First-principles data

Calculations on YRh$_{3}$P (I4mm, #107) with r²SCAN yield a ρ of 8.71 g/cm^3, an E$_{hull}$ (compound itself excluded from the hull) of 15 meV atom⁻¹, a cohesive energy (E$_{coh}$) of 5.74 eV per atom and a N(E$_{F}$) of 0.42 per eV per atom.
Calculations on Zr2Zn3Al (R-3m) with GGA-PBEsol (remark: the magnetic order is undecided) yield a highest magnetic moment on any atom of 0.18 Bohr magnetons, a magnetization of 0.07 T, an abs((N_↑ − N_↓)/(N_↑ + N_↓)) at E$_{F}$ of 27 % and an E(lowest non-FM order) − E(FM) of 4 meV per magnetic atom.
Calculations on MoSi2-type Ti$_{2}$Pd (I4/mmm, #139) with r²SCAN yield a G of 66 GPa and a Young modulus of 172 GPa.
With PBE0, we obtain for ZnInAlO$_{4}$ (Cmcm, #63) a calculated lowest direct bandgap of 4.26 eV, a ρ of 5.59 g/cm^3 and an E$_{hull}$ (compound itself excluded from the hull) of 94 meV atom⁻¹.
Calculations on defect chalcopyrite ZnGa$_{2}$Se$_{4}$ (I$\bar{4}$, #82) with r²SCAN yield a net spin moment of 0.0 μB/atom.
With r²SCAN, we obtain for Ti$_{7}$Mo(CO$_{3}$)$_{16}$ (P$\bar{1}$, #2) (remark: the magnetic order is undecided) a net spin moment of 0.0 μB/atom.
Calculations on MgCdSn$_{2}$(SO$_{4}$)$_{6}$ (R3, #146) with r²SCANh yield a net spin moment of 0.0 μB/atom.
With derived from HSE06, and from the study of self-trapping (r²SCAN, with the carrier's self-interaction removed), with any spin-orbit correction, we obtain for Cs$_{2}$SiB$_{4}$O$_{9}$ (C2, #5) a calculated band gap (including any spin-orbit correction) minus the self-trapped hole level depth of 3.67 eV.
Calculations on the (100) surface of Sn4Te3S (Pmn21) with r²SCAN yield a surface formation energy of 0.1 J m⁻².
Calculations on TmCoGe (Pnma, #62) with GGA-PBEsol yield a ρ of 10.25 g/cm^3 and a N(E$_{F}$) of 0.59 per eV per atom.
With r²SCAN, against HSE06's band edges, we obtain for Ru on P's site in Cu3PSe2S2 (Pmn21) a donor level below the CBM of 1.08 eV, an energy of the defect's acceptor level (E$_{VBM}$ = 0) of 0.99 eV, a depth of the defect's deepest level from the nearer band edge of 0.59 eV, a peak emission energy E$_{em}$ of the defect of 0.94 eV and a classical barrier for nonradiative carrier capture of 5.29 eV.
Calculations on Co4Ga3Ge (Im-3m) with r²SCAN yield an average vacancy-set energy of 0.19 eV.
Calculations on the (110) face of La$_{2}$Ni$_{2}$In (P4/mbm, #127) (NM calculation) with r²SCAN yield a surface formation energy of 1.0 J m⁻².
With r²SCAN, we obtain for CaAgBi (P6$_{3}$mc, #186) a net spin moment of 0.0 μB/atom.
Calculations on Ba2CoO4 (Pnma) with r²SCAN yield a net spin moment of 0.0 μB/atom.
Calculations on the (010) face of α-Cs$_{2}$MoO$_{4}$ (Pnma, #62) with r²SCAN yield a surface formation energy of 0.2 J m⁻².
With RPBE, we obtain for the (311) face of MnIr$_{2}$ (Cmmm, #65) a DFT-RPBE adsorption energy E$_{ad}$ of molecularly adsorbed O$_{2}$ of -1.00 eV.
With r²SCAN, we obtain for Ge$_{32}$PSe$_{31}$ (Pm$\bar{3}$m, #221) a calculated band-gap energy of 0.0 eV.
Calculations on Ti4TbN6 (Cmcm) with r²SCAN (remark: 4f levels left out) yield a calculated band-gap energy of 0.0 eV.
With r²SCAN, we obtain for the (0001) surface of Pb3V2O8 (R-3m) (remark: perhaps lowered by a distortion) a surface formation energy of 0.3 J m⁻².
With r²SCAN+D4, we obtain for HfSe5 (Cmcm) a G of 14 GPa and a Young modulus of 37 GPa.
With r²SCAN+rVV10, we obtain for Bi$_{4}$Se$_{5}$S (C2/m, #12) a mean atomic volume of 30 Å3/atom.
With r²SCAN, we obtain for the (221) surface of Nb3Ge2 (P4/mbm) a work function Φ of 4.3 eV.
Calculations on the (01$\bar{1}$8) face of Ti$_{3}$WC$_{4}$ (R$\bar{3}$m, #166) with r²SCAN+rVV10 yield a surface formation energy of 1.9 J m⁻².
Calculations on the (10$\bar{1}$) face of Sc$_{3}$SbSe$_{2}$ (C2/c, #15) with GGA-PBEsol yield a work function Φ of 3.6 eV.
With r²SCAN+rVV10, we obtain for Lu$_{2}$IrIn (P4/mmm, #123) a mean atomic volume of 22 Å3/atom.
With HSE, we obtain for SrZnAsF (P4/nmm) a HSE06 hole complexity factor of 3.0, a smallest eigenvalue of the HSE06 hole effective mass tensor of 0.36 m_0, a minimum vertical separation between the two highest valence bands near the VBM (HSE06) of 0.18 eV, an assured hole Fermi surface complexity factor (HSE06) of 3.0 and an assured HSE06 hole DOS effective mass of 1.10 m_0.
Calculations on ThSiS (I4/mmm, #139) (NM calculation) with r²SCAN yield a calculated band-gap energy of 0.0 eV.
With r²SCAN+rVV10, we obtain for Cd2ZnTe3 (Cc) a mean atomic volume of 32 Å3/atom.
Calculations on Zr$_{2}$Co$_{2}$Zn (Immm, #71) with BEEF-vdW yield a formation energy from the elements of -0.3 eV per atom.
Calculations on Mo$_{2}$RhB$_{2}$ (Pnnm, #58) with r²SCAN yield a ρ of 9.49 g/cm^3, an E$_{hull}$ (compound itself excluded from the hull) of 27 meV atom⁻¹, a cohesive energy (E$_{coh}$) of 6.25 eV per atom and a N(E$_{F}$) of 0.47 per eV per atom.
Measurements on CrAs (F-43m) find a saturation magnetisation of 0.704 T (zincblende). Measurements on CrAs (MnP type, Pnma) find an ordered moment of 1.67 μB (for Cr, double helix). Calculations on zincblende CrAs with r²SCAN+rVV10 yield a highest magnetic moment on any atom of 3.05 Bohr magnetons, a magnetization of 0.79 T, an abs((N_↑ − N_↓)/(N_↑ + N_↓)) at E$_{F}$ of 100 % and an E(lowest non-FM order) − E(FM) of 255.7 meV per magnetic atom.